Calculated properties

SrTl2SnCl6 (space group R3, no. 146), In_Tl defect (site 2 of 2), 1-in-8 replacement by DFT-PBEsol -> lattice parameter a 7.677 Å, unit-cell edge length c 18.92 Å, average of the 6 shortest interatomic distances from the doping site 3.150 Å, volume change per atom -0.118 %
MnAuZn2 (space group I-4m2, no. 119) by DFT-PBEsol -> lattice parameter a 4.008 Å, unit-cell edge length c 7.180 Å
CaAg5F8 (space group I-4), O substituting for F (2-fold site), 1 in 16 by DFT-PBEsol -> lattice parameter a 6.896 Å, unit-cell edge length c 8.355 Å, mean distance between the dopant and the closest atom 2.061 Å, volume change per atom -0.095 %
AlGa2PAs2 (space group C2/m) by DFT (r2SCAN) -> lattice parameter a 6.378 Å, b lattice parameter 11.31 Å, unit-cell edge length c 3.675 Å, ρ 5.325 g/cm3, nearest-neighbor distance averaged over all atoms 2.579 Å, average nearest-neighbor distance around Al (CN = 6) 2.612 Å